Simulation summary

When trigonal Zr2MoCN2 in P3m1 is calculated with PET-MAD-S 1.6 (machine-learned potential), the lowest zone-centre optic mode frequency (negative when imaginary) is 104.5 1/cm.
We ran PET-OMat-S (machine-learned potential) on cubic KCrH3 in Pm-3m and found that its lowest zone-centre optic mode frequency (negative when imaginary) is 181.4 1/cm.
When rhombohedral CaZn5O6 in R3 is calculated with rigid-ion Morse (force field), the lowest zone-centre optic mode frequency (negative when imaginary) is 108.9 1/cm.
We ran PBEsol on Zn2SSe in P3m1 (-2.4% biaxial strain in the (0001) plane) and found that its lowest zone-centre optic mode frequency (negative when imaginary) is 33.93 1/cm, its one-third of the trace of the high-frequency dielectric tensor is 6.722 and its directionally averaged long-wavelength refractive index is 2.593.